First-principles data

[PBEsol on rescaled r²SCAN geometries] added hydrogen atom in amorphous WN, mean over cells, without zero-point energy (remark: not checked against measurements; for H in metallic glasses such barriers are mostly above the measured ones; a learned potential made the glass): activation energy of permeation (per atom, from H2 gas) = 0.95 eV, activation energy of diffusion = 1.39 eV
[r2SCAN meta-GGA] added fluorine atom in amorphous Ta2N, mean over cells, without zero-point energy (remark: not checked against measurements; a cell of the glass isn't fully settled; for H in metallic glasses such barriers are mostly above the measured ones; a learned potential made the glass): activation energy of permeation (per atom, from F2 gas) = -1.14 eV
[RPBE on rescaled r²SCAN geometries] added hydrogen atom in amorphous W2N, in one cell, at the highest saddle of the easiest endless path, with nearby atoms W 1.88, W 1.91, W 2.01, W 2.36 Å away, without zero-point energy (remark: not checked against measurements; for H in metallic glasses such barriers are mostly above the measured ones; a learned potential made the glass): activation energy of permeation (per atom, from H2 gas) = 0.73 eV
[r2SCAN meta-GGA] added fluorine atom in amorphous WN, in one cell, at the highest saddle of the easiest endless path, with nearby atoms W 1.94, N 2.13, W 2.35 Å away, without zero-point energy (remark: not checked against measurements; for H in metallic glasses such barriers are mostly above the measured ones; a learned potential made the glass): activation energy of permeation (per atom, from F2 gas) = -0.22 eV, activation energy of diffusion = 2.63 eV
[RPBE on rescaled r²SCAN geometries] an extra C atom in amorphous WSi2, mean over cells, without zero-point energy (remark: not checked against measurements; a cell of the glass isn't fully settled; for H in metallic glasses such barriers are mostly above the measured ones; a learned potential made the glass): activation energy of permeation (per atom, from diamond) = 2.30 eV, activation energy of diffusion = 1.96 eV
[RPBE on rescaled r²SCAN geometries] added hydrogen atom in amorphous Pd80Si20, mean over cells, without zero-point energy (remark: the same calculation in r2SCAN missed its lab check on diffusion barriers; for H in metallic glasses such barriers are mostly above the measured ones; a learned potential made the glass): activation energy of permeation (per atom, from H2 gas) = 0.32 eV, activation energy of diffusion = 0.31 eV
[RPBE on rescaled r²SCAN geometries] added carbon atom in amorphous Ru50Ta50, mean over cells, without zero-point energy (remark: not checked against measurements; for H in metallic glasses such barriers are mostly above the measured ones; a learned potential made the glass): activation energy of permeation (per atom, from diamond) = 0.93 eV, activation energy of diffusion = 1.79 eV
[PBEsol on rescaled r²SCAN geometries] an extra N atom in amorphous TaN, mean over cells, without zero-point energy (remark: not checked against measurements; exchange with the host's own atoms wasn't searched, and may be easier; for H in metallic glasses such barriers are mostly above the measured ones; a learned potential made the glass): activation energy of permeation (per atom, from N2 gas) = 1.30 eV
[PBEsol on rescaled r²SCAN geometries] added oxygen atom in amorphous Ta75Si25, in one cell, at the highest saddle of the easiest endless path, with nearby atoms Ta 2.02, Ta 2.10, Ta 2.19, Ta 2.57 Å away, without zero-point energy (remark: not checked against measurements; for H in metallic glasses such barriers are mostly above the measured ones; a learned potential made the glass): activation energy of permeation (per atom, from triplet O2 gas) = -2.28 eV, activation energy of diffusion = 1.80 eV
[PBEsol on rescaled r²SCAN geometries] added hydrogen atom in amorphous TiN, mean over cells, without zero-point energy (remark: not checked against measurements; for H in metallic glasses such barriers are mostly above the measured ones; a learned potential made the glass): activation energy of permeation (per atom, from H2 gas) = 1.01 eV, activation energy of diffusion = 1.77 eV
[r2SCAN meta-GGA] an extra O atom in amorphous W4N, in one cell, at the highest saddle of the easiest endless path, with nearby atoms W 1.93, W 1.95, W 2.16, W 2.19 Å away, without zero-point energy (remark: not checked against measurements; for H in metallic glasses such barriers are mostly above the measured ones; a learned potential made the glass): activation energy of permeation (per atom, from triplet O2 gas) = -0.47 eV, activation energy of diffusion = 1.95 eV
[RPBE on rescaled r²SCAN geometries] added fluorine atom in amorphous Ti42Si8N50, mean over cells, without zero-point energy (remark: not checked against measurements; for H in metallic glasses such barriers are mostly above the measured ones; a learned potential made the glass): activation energy of permeation (per atom, from F2 gas) = -1.50 eV
[PBEsol on rescaled r²SCAN geometries] added oxygen atom in amorphous Ta50Si20N30, in one cell, at the highest saddle of the easiest endless path, with nearby atoms Ta 2.02, Ta 2.17, Ta 2.27 Å away, without zero-point energy (remark: not checked against measurements; for H in metallic glasses such barriers are mostly above the measured ones; a learned potential made the glass): activation energy of permeation (per atom, from triplet O2 gas) = -1.30 eV
[PBEsol on rescaled r²SCAN geometries] added fluorine atom in amorphous Ti37Al27C36, in one cell, at the highest saddle of the easiest endless path, with nearby atoms Al 1.73, Ti 2.01, Al 2.54 Å away, without zero-point energy (remark: not checked against measurements; a cell of the glass isn't fully settled; for H in metallic glasses such barriers are mostly above the measured ones; a learned potential made the glass): activation energy of permeation (per atom, from F2 gas) = -2.18 eV, activation energy of diffusion = 1.77 eV
[PBEsol on rescaled r²SCAN geometries] added carbon atom in amorphous W2N, in one cell, at the highest saddle of the easiest endless path, with nearby atoms W 1.92, W 1.99, W 2.01 Å away, without zero-point energy (remark: not checked against measurements; for H in metallic glasses such barriers are mostly above the measured ones; a learned potential made the glass): activation energy of permeation (per atom, from diamond) = 1.87 eV
[PBEsol on rescaled r²SCAN geometries] added oxygen atom in amorphous MoN, in one cell, at the highest saddle of the easiest endless path, with nearby atoms Mo 1.99, Mo 2.11, Mo 2.12, Mo 2.17 Å away, without zero-point energy (remark: not checked against measurements; an unconverged hop may be higher; for H in metallic glasses such barriers are mostly above the measured ones; a learned potential made the glass): activation energy of permeation (per atom, from triplet O2 gas) = -0.67 eV